DFT results

A neutral C interstitial in Zr8CN7 (P-1) (32-atom cell, from the pure elements) was studied in PET-MAD-S 1.6 (machine-learned potential), where its defect formation energy equals 4.06 eV. Cd4Se3S (Pm-3m) was studied in revPBE (remark: doubtful: it includes the strain energy of another functional's geometry), where its alloy formation enthalpy from the Fm-3m parent compounds CdS and CdSe equals 10.79 meV atom⁻¹. Within r²SCAN, a neutral vacancy on the Zr sublattice (V_Zr) in B1 ZrN (32-atom cell, N-rich growth conditions) (remark: doubtful) is found to have a defect formation energy of -0.97 eV. Within PBE+D3(BJ), a sheet of SbBr3 (R-3) (2 layers) is found to have a calculated band gap of 2.43 eV.